Relaxed structures from a DFT study of Ge on As's site at the B core of the 30° Shockley partial in BAs (F-43m)

They can include metastable forms and reference structures, such as a clean host or a free molecule. Learned potentials proposed many of the starting structures, and made any amorphous part.

The defect in the dipole's cell (As287B288Ge, charge +1), relaxed in r2SCAN:
576
Lattice="18.0959 -16.6167 0.8433 17.1672 16.6167 -0.6945 0 0 13.5337" pbc="T T T"
As 10.55 7.953 -0.27
B 12.524 8.639 -0.174
B 24.259 8.635 -0.209
As 12.54 10.728 -0.156
B 14.577 3.107 -0.057
As 14.525 5.181 -0.116
As 20.399 5.177 -0.092
B 16.482 5.867 -0.093
B 22.338 5.873 -0.135
As 16.462 7.94 -0.109
As 22.318 7.935 -0.147
B 18.418 8.625 -0.103
As 18.422 10.698 -0.081
B 14.516 11.405 -0.094
B 20.375 11.382 -0.099
As 18.509 2.414 -0.018
B 20.446 3.108 -0.044
As 14.565 13.484 -0.025
As 20.4 13.454 -0.045
B 16.542 14.171 -0.001
As 16.663 -0.351 0.09
B 12.799 0.334 0.079
B 18.594 0.341 0.07
B 22.656 -2.411 0.225
As 10.905 -0.386 0.153
B 10.939 -2.472 0.258
As 24.703 -5.862 0.378
B 9.051 -5.304 0.403
As 9.052 -3.283 0.397
As 26.676 -3.036 0.417
As 7.089 -5.938 0.498
B 26.667 -5.142 0.467
B 5.174 -2.474 0.606
B 28.668 -2.377 0.728
As 5.226 -0.372 0.739
B 3.342 0.354 0.824
As 34.772 -0.352 0.965
B 32.854 0.359 1.015
As 3.546 2.436 1.006
Ge 28.846 -0.306 1.139
B 5.551 3.113 1.081
As 5.594 5.191 1.156
B 29.122 3.181 1.299
As 29.145 5.232 1.334
B 7.579 5.855 1.319
B 25.255 5.908 1.448
B 9.563 8.662 1.388
As 9.647 2.366 1.499
As 27.196 2.499 1.496
As 11.562 5.173 1.493
As 23.324 5.19 1.544
As 13.513 7.95 1.535
As 25.24 7.957 1.454
As 21.437 2.419 1.649
B 11.607 3.092 1.564
B 23.364 3.124 1.587
As 17.469 5.176 1.609
B 13.527 5.869 1.556
B 19.417 5.864 1.599
As 19.395 7.933 1.585
B 15.479 8.633 1.577
B 21.343 8.62 1.556
As 15.49 10.712 1.6
As 21.34 10.683 1.574
B 17.454 11.395 1.619
As 8.093 -0.564 1.746
B 21.534 0.347 1.732
As 15.575 2.414 1.662
B 17.52 3.105 1.66
As 17.495 13.471 1.681
B 19.454 14.163 1.673
B 17.75 -13.471 1.844
As 13.747 -0.36 1.805
As 19.601 -0.349 1.764
As 25.406 -0.301 1.764
B 9.904 0.313 1.81
B 15.678 0.342 1.772
As 15.794 -14.168 1.86
As 17.8 -11.398 1.91
B 19.761 -10.711 1.925
B 15.867 -7.943 1.949
As 15.851 -5.875 1.937
B 17.798 -5.184 1.925
As 17.752 -3.113 1.875
B 13.838 -2.433 1.888
B 19.697 -2.421 1.872
B 13.918 -10.697 1.962
As 13.922 -8.634 1.981
As 19.779 -8.636 1.951
B 21.743 -7.95 1.993
As 21.735 -5.872 1.975
B 11.946 -5.212 1.993
B 23.697 -5.177 2.036
As 11.913 -3.143 1.952
As 23.664 -3.098 1.967
B 25.615 -2.366 2.021
As 25.692 -8.661 2.138
B 10.024 -7.983 2.082
As 10.015 -5.933 2.087
B 8.068 -2.57 2.079
As 27.671 -5.852 2.202
B 6.117 -5.255 2.213
As 6.128 -3.202 2.249
B 27.17 0.547 2.221
B 29.654 -5.181 2.362
As 29.693 -3.084 2.432
B 6.346 0.317 2.409
B 31.696 -2.428 2.512
As 2.384 -0.359 2.497
B 0.465 0.354 2.545
As 31.88 -0.344 2.681
B 30.006 0.392 2.801
As 6.554 2.386 2.767
As 30.086 2.463 2.953
B 28.171 5.92 3.043
B 8.577 3.029 3.093
B 26.215 3.276 3.147
As 8.577 5.139 3.056
As 26.213 5.284 3.136
B 10.553 5.854 3.15
As 10.551 7.954 3.114
B 22.345 5.872 3.246
As 22.321 7.934 3.236
B 12.523 8.643 3.209
B 24.267 8.625 3.173
As 12.537 10.735 3.229
As 12.619 2.403 3.305
As 24.33 2.451 3.283
B 14.573 3.104 3.329
B 20.453 3.106 3.338
As 14.523 5.179 3.268
As 20.404 5.176 3.29
B 16.48 5.866 3.29
As 16.462 7.941 3.273
B 18.419 8.626 3.279
As 18.426 10.7 3.3
B 14.514 11.406 3.292
B 20.381 11.386 3.283
As 20.415 13.459 3.335
B 18.615 0.342 3.448
B 24.359 0.362 3.403
As 18.516 2.414 3.364
As 14.559 13.485 3.364
B 16.534 14.172 3.388
As 18.703 -14.173 3.526
B 20.678 -13.475 3.548
As 16.681 -0.35 3.469
As 22.475 -0.341 3.463
B 12.741 0.333 3.483
B 14.85 -13.454 3.576
As 14.886 -11.389 3.636
As 20.734 -11.402 3.618
B 16.834 -10.702 3.612
As 16.845 -8.632 3.637
B 18.798 -7.944 3.639
As 18.784 -5.873 3.626
B 14.87 -5.19 3.629
B 20.738 -5.185 3.647
As 14.827 -3.12 3.582
As 20.693 -3.114 3.591
B 10.926 -2.459 3.645
B 16.763 -2.422 3.555
B 22.64 -2.41 3.613
As 10.809 -0.393 3.557
B 22.71 -10.722 3.679
As 22.732 -8.639 3.701
B 12.946 -7.951 3.684
As 12.931 -5.889 3.674
As 11.005 -8.651 3.75
B 24.706 -7.952 3.796
As 24.711 -5.855 3.761
B 9.027 -5.24 3.792
B 26.686 -5.135 3.849
As 9.014 -3.172 3.79
As 26.7 -3.028 3.795
As 7.088 -5.934 3.882
B 5.204 -2.478 3.986
B 27.215 0.568 4.039
B 28.732 -2.38 4.127
As 5.341 -0.391 4.096
B 3.414 0.344 4.178
As 34.745 -0.352 4.368
As 28.986 -0.309 4.428
B 32.819 0.361 4.426
As 3.559 2.43 4.381
B 5.558 3.106 4.454
As 5.598 5.189 4.535
As 27.213 2.516 4.736
B 29.133 3.201 4.657
As 29.147 5.242 4.709
B 7.582 5.854 4.7
B 9.564 8.664 4.772
As 9.621 2.356 4.888
B 11.594 3.083 4.949
As 11.557 5.167 4.878
As 23.321 5.193 4.936
B 13.524 5.864 4.938
B 25.253 5.911 4.86
As 13.513 7.947 4.916
As 25.24 7.959 4.855
B 21.341 8.618 4.939
As 25.517 -0.282 5.027
As 15.578 2.414 5.042
As 21.432 2.419 5.041
B 17.522 3.105 5.041
B 23.357 3.127 4.978
As 17.47 5.177 4.99
B 19.418 5.864 4.98
As 19.394 7.932 4.967
B 15.479 8.63 4.959
As 15.492 10.708 4.982
As 21.337 10.68 4.958
B 17.457 11.394 5
B 15.688 0.342 5.142
B 21.512 0.347 5.143
As 17.501 13.469 5.06
B 19.461 14.163 5.05
B 17.746 -13.469 5.233
As 13.765 -0.359 5.169
As 19.588 -0.349 5.167
B 9.797 0.301 5.248
As 15.786 -14.169 5.253
As 17.798 -11.398 5.295
B 13.92 -10.692 5.344
B 19.76 -10.708 5.31
As 19.78 -8.633 5.335
B 15.868 -7.941 5.333
As 15.851 -5.874 5.322
B 17.796 -5.183 5.31
As 11.917 -3.144 5.328
As 17.75 -3.113 5.261
As 23.679 -3.083 5.344
B 13.842 -2.432 5.266
B 19.693 -2.421 5.26
As 13.923 -8.631 5.365
B 21.745 -7.946 5.377
As 21.74 -5.867 5.358
B 11.948 -5.212 5.371
B 23.706 -5.167 5.417
B 25.643 -2.346 5.386
As 25.694 -8.661 5.521
B 10.024 -7.983 5.455
As 10.017 -5.934 5.452
B 8.042 -2.564 5.546
As 27.672 -5.851 5.59
B 6.112 -5.261 5.601
As 6.114 -3.211 5.648
B 29.654 -5.183 5.758
As 29.69 -3.097 5.838
B 6.233 0.335 5.848
B 31.687 -2.429 5.908
As 8.034 -0.559 5.911
As 2.414 -0.36 5.855
B 0.495 0.355 5.909
As 31.807 -0.338 6.106
B 29.857 0.383 6.21
As 6.529 2.398 6.161
As 30.033 2.465 6.33
As 8.572 5.141 6.442
B 28.175 5.911 6.426
B 8.566 3.034 6.481
B 26.27 3.12 6.522
As 26.242 5.201 6.517
B 10.551 5.853 6.533
As 10.551 7.951 6.496
B 22.338 5.874 6.632
As 22.318 7.935 6.62
B 12.526 8.637 6.593
B 24.259 8.634 6.557
As 12.543 10.722 6.611
B 24.508 0.378 6.749
As 12.628 2.404 6.684
As 18.509 2.414 6.749
As 24.35 2.439 6.66
B 14.578 3.107 6.71
B 20.446 3.109 6.723
As 14.525 5.18 6.65
As 20.399 5.177 6.675
B 16.482 5.867 6.673
As 16.462 7.94 6.658
B 18.418 8.625 6.663
As 18.422 10.697 6.685
B 14.52 11.4 6.673
B 20.375 11.382 6.667
As 14.57 13.476 6.742
As 20.4 13.454 6.722
As 22.556 -0.339 6.825
B 12.799 0.334 6.846
B 18.593 0.342 6.837
B 16.545 14.169 6.766
As 18.713 -14.174 6.905
B 20.686 -13.477 6.926
B 16.757 -2.423 6.94
As 10.905 -0.386 6.92
As 16.663 -0.35 6.857
B 14.824 -13.468 6.965
As 14.874 -11.396 7.02
As 20.737 -11.403 6.998
B 16.827 -10.707 6.997
As 16.842 -8.634 7.02
B 18.797 -7.945 7.023
As 18.786 -5.872 7.009
B 14.865 -5.189 7.013
B 20.742 -5.182 7.03
As 14.822 -3.119 6.967
As 20.701 -3.108 6.972
B 10.939 -2.472 7.024
B 22.655 -2.408 6.993
B 22.713 -10.725 7.06
As 10.999 -8.65 7.135
As 22.733 -8.64 7.083
B 12.942 -7.953 7.069
As 12.926 -5.889 7.059
As 24.709 -5.854 7.145
B 24.706 -7.952 7.179
B 9.051 -5.304 7.17
B 26.681 -5.131 7.235
As 9.052 -3.283 7.164
As 26.685 -3.019 7.187
As 7.089 -5.939 7.265
B 5.175 -2.474 7.372
B 28.704 -2.374 7.532
As 5.226 -0.372 7.504
B 3.343 0.354 7.589
As 34.778 -0.354 7.731
B 32.863 0.355 7.78
As 3.546 2.436 7.773
B 5.551 3.113 7.848
As 28.853 -0.299 7.926
As 5.594 5.191 7.923
B 29.116 3.183 8.069
As 29.141 5.233 8.099
B 7.58 5.855 8.086
B 25.253 5.911 8.217
As 25.24 7.959 8.222
B 9.564 8.661 8.154
As 9.647 2.365 8.265
As 27.183 2.519 8.262
B 11.607 3.092 8.331
As 11.563 5.172 8.26
As 23.323 5.192 8.312
B 13.528 5.867 8.322
As 13.514 7.946 8.301
B 15.48 8.631 8.344
B 21.342 8.62 8.323
As 21.34 10.683 8.34
As 15.575 2.415 8.429
As 21.436 2.42 8.416
B 17.52 3.105 8.427
B 23.362 3.126 8.355
As 17.469 5.177 8.376
B 19.417 5.865 8.366
As 19.395 7.933 8.352
As 15.492 10.708 8.368
B 17.455 11.394 8.386
As 17.496 13.468 8.448
B 19.455 14.163 8.44
As 8.093 -0.564 8.513
As 19.6 -0.349 8.532
As 25.398 -0.298 8.526
B 15.677 0.343 8.54
B 21.533 0.348 8.501
As 15.795 -14.172 8.625
B 17.75 -13.471 8.611
As 17.752 -3.112 8.642
B 19.697 -2.421 8.639
As 13.747 -0.36 8.572
B 9.903 0.313 8.577
As 17.799 -11.399 8.676
B 13.915 -10.698 8.73
B 19.761 -10.711 8.692
As 13.921 -8.635 8.748
As 19.779 -8.636 8.718
B 15.866 -7.944 8.716
As 15.851 -5.875 8.704
As 21.737 -5.871 8.741
B 17.797 -5.184 8.692
As 11.913 -3.143 8.719
As 23.666 -3.095 8.733
B 13.838 -2.432 8.655
B 21.743 -7.949 8.759
B 11.945 -5.211 8.761
B 23.699 -5.174 8.802
B 8.068 -2.57 8.846
B 25.619 -2.361 8.789
As 25.693 -8.661 8.905
B 10.024 -7.982 8.85
As 10.015 -5.932 8.855
B 27.169 0.565 8.948
As 27.675 -5.855 8.97
B 6.117 -5.256 8.98
As 6.128 -3.203 9.015
B 29.661 -5.194 9.133
As 29.706 -3.112 9.21
B 6.345 0.317 9.175
B 31.708 -2.439 9.282
As 2.388 -0.36 9.263
B 0.472 0.352 9.31
As 31.908 -0.354 9.454
B 30.03 0.345 9.544
As 6.554 2.386 9.533
As 30.084 2.448 9.704
As 8.577 5.138 9.823
B 28.171 5.918 9.81
B 8.577 3.029 9.86
B 26.213 3.28 9.914
As 26.211 5.285 9.907
B 10.553 5.853 9.916
As 10.551 7.952 9.881
B 24.266 8.625 9.942
As 14.523 5.178 10.035
B 22.345 5.872 10.015
As 16.462 7.94 10.042
As 22.321 7.935 10.003
B 12.525 8.637 9.977
B 18.419 8.626 10.047
As 12.54 10.723 9.997
As 12.619 2.403 10.072
As 18.516 2.414 10.131
As 24.329 2.453 10.052
B 14.572 3.104 10.096
B 20.453 3.107 10.106
As 20.403 5.176 10.058
B 16.48 5.866 10.057
As 18.426 10.699 10.068
B 14.515 11.401 10.061
B 20.381 11.385 10.05
As 14.561 13.478 10.134
As 20.415 13.459 10.102
As 16.681 -0.35 10.236
As 22.48 -0.34 10.231
B 18.615 0.343 10.216
B 24.366 0.364 10.166
B 16.536 14.169 10.156
As 18.704 -14.174 10.292
B 14.849 -13.465 10.343
B 20.679 -13.475 10.315
As 14.827 -3.12 10.349
B 16.763 -2.422 10.322
As 10.808 -0.393 10.324
B 12.74 0.333 10.25
As 14.883 -11.396 10.401
As 20.734 -11.403 10.384
B 16.831 -10.705 10.379
B 22.71 -10.723 10.446
As 16.843 -8.634 10.403
B 18.797 -7.946 10.406
As 12.931 -5.889 10.441
As 18.784 -5.873 10.393
B 14.87 -5.19 10.396
B 20.738 -5.185 10.413
As 20.693 -3.113 10.357
B 10.925 -2.459 10.412
B 22.641 -2.41 10.379
As 11.006 -8.653 10.518
As 22.732 -8.639 10.467
B 12.945 -7.952 10.451
As 24.71 -5.856 10.527
B 24.705 -7.953 10.562
B 9.027 -5.239 10.56
B 26.686 -5.14 10.615
As 9.013 -3.172 10.557
As 26.7 -3.034 10.563
As 7.088 -5.934 10.65
B 5.204 -2.478 10.753
B 27.233 0.557 10.776
B 28.734 -2.392 10.889
As 5.342 -0.391 10.864
B 3.414 0.344 10.946
As 34.757 -0.354 11.136
As 3.559 2.43 11.148
As 29.002 -0.324 11.187
B 32.839 0.353 11.19
B 5.557 3.106 11.22
As 5.598 5.188 11.301
B 29.138 3.184 11.419
As 27.219 2.504 11.496
As 29.15 5.233 11.474
B 7.581 5.853 11.467
B 9.562 8.66 11.539
As 11.556 5.167 11.645
B 25.254 5.91 11.629
As 25.24 7.958 11.624
As 9.621 2.356 11.655
B 11.594 3.083 11.717
B 23.359 3.126 11.747
As 23.321 5.192 11.704
B 13.524 5.864 11.707
B 19.417 5.864 11.748
As 13.513 7.946 11.685
As 19.394 7.932 11.735
B 15.479 8.63 11.728
B 21.341 8.618 11.706
As 21.337 10.68 11.726
As 25.53 -0.288 11.789
As 15.578 2.415 11.809
As 21.433 2.419 11.809
B 17.522 3.105 11.809
As 17.47 5.176 11.758
As 15.492 10.707 11.751
B 17.457 11.393 11.769
As 17.501 13.468 11.828
B 19.461 14.162 11.818
As 13.764 -0.359 11.936
As 19.591 -0.349 11.934
B 15.688 0.342 11.909
B 21.517 0.347 11.909
As 15.789 -14.172 12.017
B 17.747 -13.471 12
As 17.75 -3.113 12.028
B 13.842 -2.432 12.033
B 19.694 -2.421 12.026
B 9.796 0.301 12.015
As 17.798 -11.399 12.061
B 13.92 -10.696 12.109
B 19.76 -10.709 12.077
As 13.923 -8.634 12.131
As 19.779 -8.634 12.102
B 15.868 -7.943 12.1
B 21.744 -7.947 12.143
As 15.851 -5.875 12.088
As 21.739 -5.868 12.124
B 11.948 -5.212 12.138
B 17.796 -5.184 12.076
As 11.917 -3.144 12.095
As 23.678 -3.086 12.11
B 10.025 -7.984 12.222
As 10.017 -5.935 12.219
B 23.704 -5.17 12.183
B 25.643 -2.355 12.152
As 25.692 -8.663 12.288
B 8.042 -2.564 12.314
As 27.669 -5.855 12.357
B 6.112 -5.261 12.368
As 6.114 -3.211 12.416
B 29.652 -5.191 12.517
As 29.683 -3.106 12.608
As 2.415 -0.36 12.625
B 6.232 0.335 12.616
B 31.68 -2.429 12.671
As 8.034 -0.559 12.678
B 0.496 0.353 12.677
As 31.815 -0.334 12.859
As 6.528 2.398 12.928
B 29.873 0.373 12.969
As 30.043 2.456 13.099
B 8.566 3.034 13.248
As 8.572 5.141 13.209
B 28.178 5.904 13.191
B 26.278 3.105 13.287
As 26.247 5.192 13.284
B 10.55 5.854 13.301
As 24.354 2.434 13.428
B 24.52 0.375 13.516
As 12.628 2.405 13.451
As 22.563 -0.341 13.592
As 18.713 -14.174 13.671
B 14.825 -13.468 13.728
B 20.686 -13.478 13.693
As 14.821 -3.12 13.733
As 20.701 -3.108 13.738
B 16.757 -2.423 13.706
As 14.877 -11.396 13.787
As 20.736 -11.405 13.765
B 16.828 -10.707 13.763
B 22.711 -10.727 13.827
As 16.843 -8.634 13.787
As 22.731 -8.644 13.85
B 12.943 -7.955 13.835
B 18.798 -7.945 13.789
As 12.926 -5.889 13.825
As 18.786 -5.872 13.776
B 14.865 -5.19 13.78
B 20.742 -5.183 13.796
As 11 -8.653 13.901
B 24.702 -7.957 13.945
